DFT results

Formula, Space group, Method, Formation energy from the elements [eV per atom]
Au₆BaGe, R-3m, r2SCAN meta-GGA, -0.3